Relaxed structures from a DFT study of Te on Si's site at the triple Shockley stacking fault (5,3) on (0001) in SiC (P63mc); 4H polytype

They can include metastable forms, forms that only their symmetry keeps from distorting, and reference structures, such as a clean host or a free molecule. Many lattices were held, and may come from another functional. Learned potentials proposed many of the starting structures, and made any amorphous part.

A periodic cell with the fault and a point defect at one site (144 C, 143 Si and 1 Te atoms), relaxed in r2SCAN:
288
Lattice="9.2277 -5.3276 0 0 10.6552 0 -1.538 -0.8879 30.1988" pbc="T T T"
Si 4.614 -2.663 0.016
Si 7.69 -2.663 0.018
Si 0.001 0.001 0.017
Si 3.077 0 0.016
Si 6.152 0 0.016
Si 1.538 2.665 0.016
Si 4.614 2.664 0.016
Si 7.691 2.664 0.016
Si 0.001 5.328 0.016
Si 3.076 5.328 0.016
Si 6.153 5.329 0.016
Si 1.538 7.992 0.018
C 4.616 -2.663 1.905
C 7.692 -2.663 1.906
C 0.003 0.001 1.905
C 3.078 0.001 1.905
C 6.154 0.001 1.905
C 1.54 2.665 1.905
C 4.616 2.665 1.905
C 7.692 2.665 1.905
C 0.002 5.329 1.905
C 3.078 5.329 1.905
C 6.154 5.329 1.905
C 1.54 7.992 1.906
Si 6.154 -3.551 2.53
Si 1.541 -0.887 2.531
Si 4.617 -0.887 2.53
Si 7.692 -0.887 2.531
Si 0.003 1.777 2.531
Si 3.078 1.777 2.53
Si 6.155 1.777 2.53
Si 1.541 4.441 2.53
Si 4.616 4.441 2.53
Si 7.692 4.441 2.53
Si 0.002 7.104 2.53
Si 3.079 7.104 2.531
C 6.155 -3.551 4.413
C 1.542 -0.887 4.413
C 4.617 -0.887 4.413
C 7.693 -0.887 4.413
C 0.004 1.777 4.413
C 3.08 1.777 4.412
C 6.156 1.777 4.413
C 1.542 4.44 4.413
C 4.618 4.44 4.413
C 7.693 4.44 4.413
C 0.004 7.104 4.413
C 3.08 7.104 4.413
Si 7.694 -4.439 5.045
Si 3.08 -1.775 5.045
Si 6.155 -1.775 5.045
Si 1.542 0.889 5.045
Si 4.617 0.889 5.045
Si 7.694 0.889 5.045
Si 0.004 3.553 5.045
Si 3.08 3.552 5.045
Si 6.156 3.553 5.045
Si 1.542 6.216 5.045
Si 4.618 6.216 5.045
Si 0.004 8.88 5.045
C 7.694 -4.439 6.933
C 3.08 -1.775 6.934
C 6.156 -1.775 6.933
C 1.542 0.889 6.934
C 4.618 0.889 6.933
C 7.694 0.889 6.934
C 0.004 3.552 6.934
C 3.08 3.552 6.933
C 6.156 3.552 6.934
C 1.542 6.216 6.933
C 4.618 6.216 6.934
C 0.004 8.88 6.933
Si 6.156 -3.551 7.559
Si 1.541 -0.887 7.559
Si 4.618 -0.887 7.558
Si 7.693 -0.887 7.559
Si 0.004 1.776 7.559
Si 3.08 1.777 7.559
Si 6.156 1.776 7.559
Si 1.543 4.44 7.559
Si 4.617 4.44 7.559
Si 7.694 4.441 7.559
Si 0.004 7.104 7.559
Si 3.08 7.104 7.559
C 6.156 -3.551 9.442
C 1.541 -0.887 9.442
C 4.618 -0.887 9.442
C 7.693 -0.888 9.442
C 0.004 1.776 9.442
C 3.08 1.776 9.443
C 6.155 1.776 9.442
C 1.542 4.44 9.442
C 4.617 4.44 9.442
C 7.694 4.44 9.442
C 0.004 7.104 9.442
C 3.079 7.104 9.442
Si 4.617 -2.662 10.067
Si 7.695 -2.663 10.068
Si 0.004 0.001 10.068
Si 3.08 -0.001 10.068
Si 6.156 0.001 10.068
Si 1.541 2.665 10.068
Si 4.619 2.665 10.068
Si 7.692 2.665 10.067
Si 0.004 5.327 10.067
Si 3.08 5.328 10.068
Si 6.155 5.327 10.067
Si 1.543 7.993 10.068
C 4.617 -2.662 11.951
C 7.693 -2.664 11.953
C 0.004 0.001 11.956
C 3.079 0 11.954
C 6.155 0.001 11.955
C 1.541 2.665 11.953
C 4.617 2.664 11.954
C 7.692 2.664 11.951
C 0.005 5.327 11.951
C 3.08 5.328 11.955
C 6.155 5.327 11.951
C 1.541 7.992 11.953
Si 7.689 -4.44 12.576
Si 3.079 -1.776 12.574
Si 6.155 -1.778 12.576
Si 1.544 0.89 12.577
Si 4.614 0.889 12.577
Si 7.697 0.889 12.573
Si 3.078 3.549 12.577
Si 0.003 3.552 12.574
Si 6.156 3.552 12.573
Si 1.539 6.217 12.576
Si 4.619 6.219 12.573
Si 0.001 8.877 12.576
C 7.688 -4.442 14.463
C 3.077 -1.775 14.465
C 6.156 -1.777 14.464
C 1.541 0.889 14.468
C 4.616 0.888 14.468
C 7.697 0.886 14.46
C 0.002 3.551 14.466
C 3.078 3.552 14.468
C 6.153 3.552 14.464
C 1.54 6.218 14.464
C 4.617 6.222 14.46
C -0.002 8.877 14.463
Si 6.154 -3.551 15.082
Si 1.531 -0.891 15.077
Si 4.622 -0.89 15.08
Si 7.69 -0.887 15.085
Si -0.005 1.77 15.077
Si 3.079 1.777 15.08
Si 6.161 1.769 15.074
Si 1.541 4.446 15.08
Si 4.614 4.45 15.074
Si 7.692 4.44 15.087
Si 0.002 7.103 15.082
Si 3.077 7.102 15.085
C 6.151 -3.552 16.978
C 1.527 -0.895 16.966
C 4.618 -0.896 16.972
C 7.69 -0.888 16.979
C -0.011 1.77 16.967
C 3.079 1.777 17.006
C 6.168 1.768 16.96
C 1.533 4.447 16.972
C 7.686 4.437 16.983
C 4.616 4.457 16.96
C 0 7.102 16.978
C 3.076 7.104 16.979
Si 4.656 2.688 17.537
Si 4.611 -2.671 17.608
Si 7.686 -2.661 17.604
Si -0.004 -0.002 17.595
Si 3.07 -0.035 17.556
Si 6.153 -0.001 17.593
Si 1.506 2.675 17.557
Si 7.693 2.663 17.608
Si -0.008 5.328 17.608
Si 3.075 5.329 17.593
Si 6.153 5.33 17.608
Si 1.538 7.986 17.604
C 4.794 2.769 19.419
C 4.611 -2.683 19.508
C 7.668 -2.657 19.506
C 3.056 -0.156 19.451
C -0.003 -0.001 19.5
C 6.144 0.002 19.499
C 1.397 2.724 19.453
C 7.714 2.666 19.51
C -0.019 5.334 19.508
C 3.074 5.321 19.499
C 6.166 5.348 19.51
C 1.532 7.969 19.506
Si 6.15 -3.547 20.145
Si 1.486 -0.939 20.145
Si 4.647 -0.93 20.147
Si 7.681 -0.89 20.139
Si -0.069 1.757 20.145
Si 6.216 1.763 20.143
Si 7.689 4.44 20.14
Si 1.518 4.49 20.147
Si 4.634 4.503 20.142
Si 0.003 7.099 20.145
Si 3.069 7.098 20.139
Te 3.122 1.799 20.183
C 6.144 -3.553 22.029
C 1.528 -0.893 22.03
C 4.605 -0.892 22.028
C 7.682 -0.891 22.027
C -0.01 1.771 22.03
C 6.143 1.774 22.028
C 1.53 4.435 22.028
C 4.607 4.434 22.028
C 7.684 4.437 22.025
C -0.006 7.098 22.029
C 3.069 7.099 22.027
C 3.052 1.764 22.25
Si 7.671 -4.449 22.661
Si 3.072 -1.781 22.666
Si 6.146 -1.783 22.661
Si 1.482 0.857 22.723
Si 4.644 0.855 22.707
Si 7.693 0.884 22.668
Si -0.007 3.552 22.666
Si 3.062 3.596 22.708
Si 6.154 3.554 22.666
Si 1.528 6.216 22.661
Si 4.612 6.222 22.668
Si -0.018 8.869 22.661
C 7.684 -4.443 24.547
C 3.071 -1.777 24.547
C 6.15 -1.777 24.547
C 7.686 0.884 24.548
C -0.004 3.549 24.547
C 6.147 3.55 24.547
C 1.536 6.215 24.546
C 4.608 6.216 24.548
C -0.006 8.877 24.547
C 1.52 0.878 24.581
C 4.622 0.882 24.573
C 3.075 3.562 24.574
Si 4.61 -2.664 25.178
Si 7.688 -2.666 25.182
Si -0.015 -0.008 25.199
Si 3.071 -0.007 25.188
Si 6.16 -0.006 25.196
Si 1.529 2.664 25.188
Si 4.618 2.666 25.193
Si 7.684 2.659 25.178
Si -0.003 5.326 25.178
Si 3.075 5.339 25.196
Si 6.145 5.326 25.178
Si 1.534 7.992 25.182
C 4.614 -2.663 27.07
C 7.689 -2.665 27.072
C -0.006 -0.003 27.082
C 3.076 -0.001 27.076
C 6.155 -0.003 27.08
C 1.537 2.664 27.075
C 4.614 2.664 27.078
C 7.689 2.663 27.07
C 0.001 5.328 27.07
C 3.075 5.332 27.08
C 6.15 5.328 27.07
C 1.536 7.992 27.072
Si 7.686 -4.44 27.701
Si 3.076 -1.777 27.699
Si 6.152 -1.778 27.701
Si 1.536 0.887 27.7
Si 4.615 0.887 27.702
Si 7.692 0.888 27.7
Si -0.001 3.552 27.699
Si 3.075 3.553 27.702
Si 6.152 3.552 27.699
Si 1.536 6.217 27.701
Si 4.614 6.218 27.7
Si -0.002 8.877 27.701
C 7.689 -4.439 29.584
C 3.076 -1.776 29.582
C 6.152 -1.777 29.583
C 1.538 0.888 29.583
C 4.615 0.888 29.583
C 7.691 0.889 29.582
C 0 3.552 29.582
C 3.076 3.552 29.583
C 6.153 3.553 29.582
C 1.537 6.216 29.583
C 4.615 6.217 29.583
C 0 8.878 29.584

A periodic cell with the fault and a point defect at one site (144 C, 143 Si and 1 Te atoms), relaxed in r2SCAN:
288
Lattice="9.2277 -5.3276 0 0 10.6552 0 -1.538 -0.8879 30.1988" pbc="T T T"
Si 9.221 -5.323 0.018
Si 4.607 -2.66 0.018
Si 7.683 -2.659 0.02
Si 3.069 0.003 0.017
Si 6.145 0.004 0.017
Si 9.221 0.004 0.017
Si 1.531 2.668 0.017
Si 4.607 2.668 0.017
Si 7.684 2.668 0.017
Si 3.069 5.332 0.017
Si 6.146 5.332 0.017
Si 1.53 7.995 0.02
C 4.61 -2.661 1.908
C 7.686 -2.66 1.909
C -0.004 0.003 1.908
C 3.072 0.003 1.907
C 6.148 0.003 1.907
C 1.534 2.667 1.907
C 4.61 2.667 1.907
C 7.686 2.667 1.907
C -0.004 5.331 1.907
C 3.072 5.331 1.907
C 6.148 5.331 1.907
C 1.534 7.994 1.909
Si 6.148 -3.549 2.53
Si 1.535 -0.885 2.53
Si 4.61 -0.885 2.53
Si 7.686 -0.885 2.53
Si -0.003 1.779 2.53
Si 3.072 1.779 2.529
Si 6.148 1.779 2.529
Si 1.534 4.443 2.53
Si 4.61 4.442 2.529
Si 7.687 4.442 2.53
Si -0.004 7.106 2.53
Si 3.072 7.106 2.53
C 6.151 -3.55 4.414
C 1.537 -0.886 4.414
C 4.613 -0.886 4.414
C 7.689 -0.886 4.414
C -0.001 1.777 4.414
C 3.075 1.778 4.413
C 6.151 1.777 4.413
C 1.537 4.441 4.414
C 4.613 4.441 4.414
C 7.689 4.441 4.414
C -0.001 7.105 4.414
C 3.075 7.105 4.414
Si 7.689 -4.438 5.043
Si 3.075 -1.775 5.043
Si 6.151 -1.775 5.044
Si 1.537 0.889 5.044
Si 4.613 0.889 5.042
Si 7.689 0.889 5.044
Si -0.001 3.553 5.044
Si 3.075 3.553 5.044
Si 6.151 3.553 5.043
Si 1.537 6.217 5.043
Si 4.613 6.217 5.044
Si -0.001 8.881 5.044
C 7.691 -4.44 6.933
C 3.077 -1.777 6.933
C 6.153 -1.776 6.934
C 1.539 0.887 6.934
C 4.615 0.888 6.932
C 7.691 0.887 6.934
C 0.001 3.551 6.934
C 3.077 3.551 6.934
C 6.153 3.551 6.933
C 1.539 6.215 6.933
C 4.615 6.215 6.934
C 0.001 8.879 6.934
Si 6.154 -3.552 7.556
Si 1.54 -0.889 7.557
Si 4.615 -0.888 7.555
Si 7.692 -0.889 7.557
Si 0.002 1.775 7.556
Si 3.078 1.775 7.556
Si 6.153 1.775 7.555
Si 1.54 4.439 7.556
Si 4.616 4.439 7.557
Si 7.691 4.439 7.556
Si 0.002 7.102 7.556
Si 3.078 7.103 7.556
C 6.157 -3.553 9.44
C 1.542 -0.89 9.441
C 4.618 -0.889 9.439
C 7.694 -0.89 9.442
C 0.005 1.773 9.441
C 3.08 1.774 9.441
C 6.155 1.773 9.439
C 1.543 4.437 9.441
C 4.618 4.438 9.442
C 7.694 4.438 9.44
C 0.004 7.101 9.44
C 3.08 7.101 9.44
Si 4.619 -2.665 10.063
Si 7.696 -2.667 10.066
Si 0.005 -0.002 10.066
Si 3.08 -0.002 10.065
Si 6.156 -0.002 10.065
Si 1.543 2.662 10.066
Si 4.618 2.662 10.065
Si 7.693 2.661 10.063
Si 0.006 5.325 10.066
Si 3.081 5.326 10.067
Si 6.157 5.326 10.066
Si 1.543 7.988 10.066
C 4.622 -2.664 11.946
C 7.695 2.658 11.946
C 7.699 -2.669 11.952
C 0.007 -0.004 11.953
C 3.083 -0.003 11.951
C 6.159 -0.004 11.95
C 1.545 2.66 11.952
C 4.621 2.661 11.951
C 0.009 5.323 11.952
C 3.084 5.324 11.953
C 6.16 5.326 11.951
C 1.544 7.986 11.951
Si 7.699 -4.444 12.579
Si 3.083 -1.78 12.573
Si 6.162 -1.78 12.573
Si 1.546 0.885 12.577
Si 4.621 0.884 12.575
Si 7.699 0.883 12.573
Si 0.009 3.547 12.579
Si 3.083 3.547 12.577
Si 6.16 3.549 12.573
Si 1.547 6.211 12.579
Si 4.623 6.218 12.571
Si 0.003 8.872 12.571
C 7.702 -4.445 14.468
C 3.084 -1.78 14.458
C 6.166 -1.782 14.457
C 1.548 0.883 14.464
C 4.625 0.882 14.461
C 7.703 0.88 14.457
C 0.011 3.546 14.467
C 3.085 3.547 14.464
C 6.16 3.549 14.458
C 1.55 6.209 14.468
C 4.625 6.223 14.453
C 0 8.867 14.453
Si 6.165 -3.554 15.089
Si 1.534 -0.9 15.068
Si 4.629 -0.898 15.076
Si 7.701 -0.894 15.088
Si 0.011 1.771 15.094
Si 3.088 1.77 15.087
Si 6.169 1.769 15.076
Si 1.549 4.433 15.094
Si 7.697 4.432 15.09
Si 4.623 4.451 15.068
Si 0.009 7.095 15.089
Si 3.087 7.102 15.09
C 1.522 -0.907 16.94
C 4.623 4.464 16.94
C 6.169 -3.553 16.977
C 4.635 -0.905 16.956
C 7.702 -0.894 16.976
C 0.016 1.771 16.985
C 3.102 1.762 16.99
C 6.177 1.767 16.956
C 1.551 4.429 16.985
C 7.697 4.432 16.98
C 0.011 7.09 16.977
C 3.087 7.102 16.98
Si 3.073 -0.057 17.539
Si 4.662 2.696 17.539
Si 4.63 -2.674 17.614
Si 7.704 -2.666 17.614
Si 0.007 -0.009 17.605
Si 6.162 -0.005 17.598
Si 1.56 2.652 17.61
Si 7.707 2.656 17.614
Si 0.01 5.317 17.614
Si 3.088 5.327 17.605
Si 6.165 5.33 17.608
Si 1.543 7.98 17.608
C 3.023 -0.262 19.375
C 4.815 2.839 19.375
C 4.64 -2.691 19.509
C 7.713 -2.661 19.512
C 0.006 -0.01 19.505
C 6.156 -0.003 19.49
C 1.547 2.658 19.516
C 7.726 2.654 19.509
C 0.008 5.306 19.512
C 3.088 5.327 19.505
C 6.189 5.357 19.509
C 1.531 7.944 19.508
Si 6.178 -3.545 20.142
Si 1.493 -0.957 20.131
Si 4.634 -0.918 20.139
Si 7.694 -0.891 20.137
Si 6.188 1.772 20.139
Si 7.697 4.433 20.137
Si 4.651 4.512 20.13
Si 0.007 7.077 20.142
Si 3.085 7.1 20.137
Si 0.006 1.758 20.152
Si 1.556 4.443 20.152
Te 3.348 1.618 20.27
C 6.143 -3.546 22.031
C 1.527 -0.88 22.029
C 4.593 -0.891 22.033
C 7.675 -0.881 22.028
C -0.022 1.778 22.037
C 6.143 1.793 22.033
C 4.6 4.443 22.028
C 7.681 4.445 22.027
C 1.524 4.456 22.037
C -0.011 7.106 22.031
C 3.066 7.107 22.027
C 2.979 1.83 22.323
Si 7.67 -4.438 22.662
Si 3.065 -1.776 22.664
Si 6.137 -1.772 22.664
Si 1.465 0.882 22.735
Si 4.612 0.887 22.675
Si 7.678 0.896 22.664
Si -0.012 3.557 22.663
Si 3.043 3.615 22.735
Si 6.145 3.559 22.664
Si 1.526 6.229 22.662
Si 4.604 6.228 22.662
Si -0.016 8.88 22.662
C -0.008 3.555 24.549
C 4.603 6.226 24.55
C -0.015 8.881 24.55
C 7.676 -4.438 24.551
C 3.063 -1.771 24.551
C 6.144 -1.769 24.55
C 1.505 0.874 24.6
C 4.61 0.889 24.57
C 7.678 0.889 24.55
C 3.07 3.585 24.599
C 6.14 3.558 24.551
C 1.529 6.224 24.551
Si 4.605 -2.655 25.18
Si 7.68 -2.66 25.182
Si -0.026 -0.007 25.207
Si 3.064 0.001 25.193
Si 6.144 0.003 25.191
Si 1.527 2.669 25.193
Si 4.606 2.671 25.193
Si 7.676 2.665 25.18
Si -0.009 5.333 25.182
Si 6.137 5.333 25.184
Si 3.068 5.352 25.207
Si 1.525 7.999 25.184
C 4.605 -2.657 27.074
C 7.681 -2.66 27.075
C -0.019 0 27.091
C 3.066 0.004 27.083
C 6.145 0.003 27.081
C 1.527 2.669 27.082
C 4.605 2.669 27.082
C 7.679 2.667 27.074
C -0.008 5.333 27.075
C 3.066 5.343 27.091
C 6.139 5.333 27.076
C 1.526 7.998 27.076
Si 7.676 -4.435 27.705
Si 3.066 -1.771 27.701
Si 6.144 -1.772 27.7
Si 1.526 0.891 27.702
Si 4.606 0.892 27.703
Si 7.681 0.892 27.7
Si -0.01 3.557 27.701
Si 3.067 3.559 27.702
Si 6.142 3.557 27.701
Si 1.526 6.224 27.705
Si 4.605 6.225 27.705
Si -0.013 8.881 27.705
C 7.681 -4.434 29.588
C 3.069 -1.773 29.586
C 6.145 -1.772 29.585
C 1.53 0.892 29.587
C 4.607 0.892 29.587
C 7.683 0.892 29.585
C -0.008 3.557 29.585
C 3.069 3.557 29.587
C 6.146 3.557 29.586
C 1.529 6.221 29.588
C 4.608 6.221 29.588
C -0.008 8.882 29.588

A periodic cell with the fault and a point defect at one site (144 C, 143 Si and 1 Te atoms), relaxed in r2SCAN:
288
Lattice="9.2277 -5.3276 0 0 10.6552 0 -1.538 -0.8879 30.1988" pbc="T T T"
Si 4.621 -2.661 0.017
Si 7.698 -2.661 0.019
Si 0.007 0.003 0.016
Si 3.083 0.003 0.016
Si 6.159 0.002 0.016
Si 1.544 2.667 0.016
Si 4.621 2.667 0.015
Si 7.697 2.667 0.016
Si 0.007 5.331 0.017
Si 3.082 5.331 0.016
Si 6.159 5.331 0.016
Si 1.545 7.995 0.019
C 4.62 -2.661 1.907
C 7.696 -2.661 1.908
C 0.007 0.003 1.906
C 3.082 0.002 1.906
C 6.158 0.002 1.906
C 1.544 2.667 1.906
C 4.62 2.667 1.906
C 7.696 2.667 1.906
C 0.006 5.331 1.907
C 3.082 5.33 1.906
C 6.158 5.33 1.906
C 1.544 7.995 1.908
Si 6.158 -3.549 2.529
Si 1.544 -0.885 2.529
Si 4.62 -0.886 2.529
Si 7.696 -0.885 2.529
Si 0.006 1.778 2.529
Si 3.082 1.778 2.528
Si 6.158 1.778 2.529
Si 1.544 4.442 2.529
Si 4.62 4.442 2.529
Si 7.696 4.442 2.529
Si 0.006 7.106 2.529
Si 3.082 7.106 2.529
C 6.156 -3.55 4.413
C 1.542 -0.886 4.413
C 4.618 -0.887 4.413
C 7.694 -0.886 4.413
C 0.004 1.777 4.413
C 3.08 1.777 4.412
C 6.156 1.777 4.413
C 1.542 4.441 4.413
C 4.618 4.441 4.413
C 7.694 4.441 4.413
C 0.004 7.105 4.413
C 3.08 7.105 4.413
Si 7.693 -4.439 5.043
Si 3.079 -1.775 5.043
Si 6.155 -1.775 5.043
Si 1.542 0.889 5.042
Si 4.617 0.889 5.042
Si 7.693 0.889 5.043
Si 0.003 3.553 5.043
Si 3.079 3.553 5.042
Si 6.155 3.553 5.042
Si 1.541 6.217 5.043
Si 4.617 6.217 5.043
Si 0.003 8.881 5.042
C 7.69 -4.44 6.932
C 3.076 -1.776 6.932
C 6.152 -1.777 6.933
C 1.539 0.888 6.932
C 4.614 0.887 6.932
C 7.69 0.887 6.932
C 0 3.551 6.933
C 3.076 3.551 6.932
C 6.152 3.551 6.932
C 1.538 6.215 6.933
C 4.614 6.215 6.933
C 0 8.879 6.932
Si 6.152 -3.553 7.555
Si 1.538 -0.888 7.554
Si 4.614 -0.889 7.555
Si 7.69 -0.888 7.555
Si 0.001 1.775 7.554
Si 3.076 1.775 7.555
Si 6.152 1.775 7.555
Si 1.538 4.439 7.555
Si 4.614 4.439 7.555
Si 7.69 4.439 7.556
Si 0 7.103 7.555
Si 3.076 7.103 7.555
C 6.149 -3.555 9.44
C 1.536 -0.889 9.438
C 4.612 -0.89 9.44
C 7.687 -0.89 9.44
C -0.002 1.774 9.438
C 3.074 1.774 9.44
C 6.149 1.774 9.44
C 1.535 4.438 9.44
C 4.611 4.438 9.44
C 7.687 4.437 9.441
C -0.003 7.102 9.44
C 3.073 7.101 9.44
Si 4.611 -2.667 10.065
Si 7.688 -2.667 10.062
Si -0.003 -0.002 10.064
Si 3.073 -0.002 10.064
Si 6.149 -0.002 10.065
Si 1.535 2.662 10.064
Si 4.611 2.662 10.065
Si 7.686 2.661 10.065
Si -0.004 5.326 10.065
Si 3.073 5.326 10.065
Si 6.148 5.325 10.065
Si 1.535 7.991 10.062
C 7.687 -2.669 11.946
C -0.006 -0.003 11.949
C 3.071 -0.003 11.95
C 1.533 2.661 11.95
C 1.532 7.991 11.946
C 4.61 -2.669 11.95
C 6.147 -0.004 11.952
C 4.609 2.661 11.951
C 7.682 2.66 11.951
C -0.006 5.326 11.95
C 3.07 5.325 11.952
C 6.145 5.323 11.951
Si 7.682 -4.445 12.572
Si 3.071 -1.78 12.572
Si 6.15 -1.783 12.571
Si 1.533 0.885 12.573
Si 4.608 0.885 12.575
Si 7.683 0.884 12.578
Si -0.006 3.549 12.572
Si 3.07 3.548 12.575
Si 6.145 3.548 12.578
Si 1.531 6.218 12.571
Si 4.607 6.211 12.578
Si -0.008 8.875 12.572
C 7.678 -4.448 14.456
C 3.07 -1.78 14.457
C 6.153 -1.788 14.452
C 1.528 0.882 14.46
C 4.606 0.883 14.463
C 7.68 0.883 14.467
C -0.006 3.549 14.457
C 3.068 3.547 14.463
C 6.142 3.546 14.466
C 1.528 6.223 14.452
C 4.604 6.21 14.467
C -0.013 8.873 14.456
Si 6.144 -3.56 15.088
Si 1.524 -0.898 15.075
Si 4.62 -0.9 15.067
Si 7.684 -0.895 15.088
Si -0.015 1.769 15.075
Si 3.065 1.77 15.085
Si 6.142 1.771 15.093
Si 4.605 4.434 15.093
Si 7.68 4.434 15.087
Si 1.531 4.451 15.067
Si -0.011 7.101 15.088
Si 3.067 7.102 15.089
C 4.63 -0.907 16.939
C 1.529 4.463 16.939
C 6.141 -3.565 16.976
C 1.517 -0.905 16.955
C 7.683 -0.897 16.979
C -0.025 1.767 16.955
C 3.05 1.761 16.989
C 6.137 1.771 16.984
C 4.602 4.429 16.984
C 7.678 4.433 16.975
C -0.017 7.101 16.976
C 3.065 7.102 16.979
Si 3.079 -0.058 17.538
Si 1.49 2.695 17.538
Si 4.609 -2.675 17.607
Si 7.673 -2.672 17.613
Si -0.01 -0.006 17.597
Si 6.145 -0.009 17.604
Si 4.593 2.652 17.607
Si 7.676 2.661 17.613
Si -0.013 5.329 17.607
Si 3.064 5.326 17.604
Si 6.143 5.317 17.613
Si 1.522 7.981 17.613
C 3.127 -0.264 19.374
C 1.335 2.84 19.375
C 4.619 -2.712 19.507
C 7.651 -2.674 19.508
C -0.004 -0.003 19.489
C 6.144 -0.011 19.503
C 4.603 2.657 19.514
C 7.665 2.667 19.51
C 3.062 5.326 19.503
C 6.142 5.304 19.51
C -0.039 5.356 19.507
C 1.51 7.962 19.508
Si 6.143 -3.58 20.141
Si 4.658 -0.958 20.13
Si 1.516 -0.92 20.138
Si 7.681 -0.895 20.136
Si -0.038 1.773 20.138
Si 7.684 4.436 20.136
Si 1.499 4.513 20.13
Si -0.029 7.109 20.141
Si 3.065 7.099 20.136
Si 6.145 1.757 20.151
Si 4.594 4.443 20.151
Te 2.807 1.62 20.266
C 6.161 -3.55 22.03
C 1.557 -0.89 22.031
C 4.623 -0.88 22.027
C 7.697 -0.883 22.026
C 0.008 1.793 22.031
C 6.172 1.778 22.036
C 1.55 4.443 22.027
C 7.702 4.447 22.027
C 4.626 4.456 22.036
C 0.007 7.109 22.03
C 3.084 7.107 22.026
C 3.17 1.83 22.321
Si 7.7 -4.431 22.662
Si 3.085 -1.776 22.663
Si 6.167 -1.776 22.661
Si 1.537 0.887 22.675
Si 4.684 0.882 22.733
Si 7.707 0.889 22.66
Si 0.005 3.559 22.663
Si 3.106 3.616 22.733
Si 6.162 3.557 22.661
Si 1.546 6.228 22.661
Si 4.624 6.229 22.66
Si 0.013 8.883 22.662
C 7.7 -4.438 24.549
C 3.087 -1.771 24.549
C 6.165 -1.774 24.548
C 7.701 0.889 24.55
C 0.011 3.558 24.549
C 6.159 3.555 24.547
C 1.547 6.225 24.548
C 4.621 6.224 24.55
C 0.007 8.886 24.549
C 1.54 0.888 24.569
C 4.645 0.873 24.598
C 3.08 3.585 24.598
Si 4.625 -2.656 25.182
Si 7.701 -2.663 25.178
Si 0.006 0.003 25.19
Si 3.086 0.001 25.192
Si 6.176 -0.008 25.205
Si 1.544 2.671 25.193
Si 4.623 2.668 25.191
Si 7.699 2.667 25.18
Si 0.013 5.333 25.182
Si 6.16 5.333 25.18
Si 3.082 5.351 25.205
Si 1.545 8 25.178
C 4.624 -2.658 27.075
C 7.7 -2.662 27.072
C 0.006 0.002 27.08
C 3.084 0.003 27.081
C 6.17 -0.001 27.089
C 1.546 2.668 27.081
C 4.623 2.668 27.081
C 7.698 2.666 27.073
C 0.011 5.332 27.075
C 3.085 5.342 27.089
C 6.159 5.332 27.073
C 1.546 7.997 27.072
Si 7.697 -4.437 27.699
Si 3.084 -1.772 27.7
Si 6.164 -1.775 27.703
Si 1.545 0.891 27.702
Si 4.625 0.89 27.701
Si 7.703 0.892 27.703
Si 0.008 3.556 27.7
Si 3.084 3.559 27.701
Si 6.161 3.556 27.699
Si 1.545 6.224 27.703
Si 4.624 6.223 27.703
Si 0.007 8.883 27.699
C 7.696 -4.436 29.584
C 3.083 -1.774 29.584
C 6.16 -1.774 29.587
C 1.545 0.891 29.586
C 4.622 0.891 29.585
C 7.699 0.892 29.587
C 0.006 3.555 29.584
C 3.083 3.556 29.585
C 6.16 3.555 29.584
C 1.544 6.22 29.587
C 4.623 6.22 29.587
C 0.007 8.882 29.584
